## AlB₅P₆ [Amm2]
DFT-LDA results
remark: doubtful: it includes the strain energy of another functional's geometry
E_f: 0.20 eV/atom

## Ge3Si3N8 [Imm2], +0.75% uniaxial strain along [100]
GGA-PBE results
mh* (harmonic average over directions): 0.765 m_e
E_strain: 0.826 meV per atom
uniaxial tensile stress (negative in compression): 3.691 GPa

## ordered Rb₀.₅Li₀.₅CdCl₃ [P4/mmm], P = 3 GPa
GGA-PBE results
unit cell dimension a: 5.093 Å
length of lattice vector c: 10.17 Å
volumetric mass density: 3.335 g/cc
average nearest-neighbor distance: 2.746 Å
average distance from the Cd site to its 6 nearest neighbors: 2.547 Å

## La2PtAgGe2 [P-6m2]
GGA-PBEsol results
volume: 22.3 Å³/atom